HSE06 gives the (150) surface plane of SSn in #36 (S termination above Sn and S, from the bulk band edges) an ionisation energy of 5.3 eV. Experiment gives SSn (Pnma) an ionisation energy of 4.71 eV (single crystal, 300 K, XPS).

r²SCAN predicts that the In_Ge-In_Ge associate in diamond-cubic Ge in #227 has an energy of the lowest-lying structure found with net charge -2 and pair distance 4.01 Å, referenced to the closest pair of -0.45 eV, an energy of the lowest-lying structure found with net charge -2 and pair distance 4.71 Å, referenced to the closest pair of -0.57 eV and an energy of the lowest-lying structure found with net charge -2 and pair distance 5.68 Å, referenced to the closest pair of -0.56 eV.

HSE06 predicts that V_Sr in O6PtSr3Zn in #167 (remark: further charges may be stable) has a (2−/−) defect level above the top of the valence band of 0.74 eV and a (2−/−) defect level below the bottom of the conduction band of 3.65 eV.

r²SCAN gives a neutral O vacancy in cubic BaZrO3 in Pm-3m (O-rich) a defect formation enthalpy ΔHf of 7.0 eV.

r2SCAN with HSE06 band edges predicts that N_O in monoclinic Bi4O12Ti3 (site 2a: 0.36 0.48 1.0) has a number of unpaired electrons in the +3 charge state of 0.00, a number of unpaired electrons in the +2 charge state of 1, a number of unpaired electrons in the +1 charge state of 0.00 and a number of unpaired electrons in the -1 charge state of 0.00.

r²SCAN gives a random mixed crystal of LaRuPt in #227 an average Ru–Ru nearest-neighbor distance of 2.69 Å, an average Ru–Pt nearest-neighbor distance of 2.75 Å and an average Pt–Pt nearest-neighbor distance of 2.77 Å.

r2SCAN+rVV10 predicts that the (100) surface of stibnite Sb2S3 in Pnma (ending in S over Sb, from the bulk band edges) has a conduction band minimum below the vacuum level of 4.1 eV.

r2SCAN+rVV10 predicts that the (001) surface of Ba2Ca2Bi2O in I4/mmm (ending in Ba over Bi) has an E_surf of 0.4 J/m2.

DD-RSH-CAM predicts that Nb on W's site in Li2W2O7 in P-1 (site 2i at 0.19 0.95 0.84) has a (+/2+) defect level above the top of the valence band of 2.10 eV, a (+/2+) defect level below the bottom of the conduction band of 4.78 eV, a (0/+) defect level above the top of the valence band of 2.65 eV, a (0/+) defect level below the bottom of the conduction band of 4.23 eV, a (−/0) defect level above the top of the valence band of 2.76 eV and a (−/0) defect level below the bottom of the conduction band of 4.12 eV.

DD-RSH-CAM gives Ga_Sc in GaS5ScSr2 in #36 a (0/2+) defect level above the top of the valence band of 0.76 eV, a (0/2+) defect level below the bottom of the conduction band of 2.80 eV, a (−/0) defect level above the top of the valence band of 3.06 eV, a (−/0) defect level below the bottom of the conduction band of 0.50 eV, a (2−/−) defect level above the top of the valence band of 3.24 eV and a (2−/−) defect level below the bottom of the conduction band of 0.32 eV.

HSE06 gives the Ti_Hf-Zr_Hf associate in HfO2 in #29 (remark: the host may rearrange around Ti_Hf(+2)) a binding energy Eb (isolated defects minus complex) for (Ti_Hf–Zr_Hf)^{2+} from Ti_Hf^{2+} + Zr_Hf^{0} of 0.00 eV.

r²SCAN predicts that a random mixed crystal of TaCrAlC in #194 has a heat of formation of -0.3 eV/atom.